DFT results

| Compound | Case | Method | Remark | Change in adsorption energy relative to the clean surface (positive = weaker binding) [eV] |
|---|---|---|---|---|
| HCOOH adsorbed on Mo(110) precovered with 8.9 Cl per nm² | 1.12 nm² cell | optB88-vdW//rev-vdW-DF2 | the same calculation in rev-vdW-DF2 missed its lab check on clean surfaces; it binds differently on the clean surface | 1.41 |
| O$_{2}$ on the (111) surface of rhodium precovered with 6.0 chlorine atoms per nm² | surface cell area 1.01 nm² | rev-vdW-DF2 | this method missed its lab check on clean surfaces; an adsorbed state may be short-lived | 0.42 |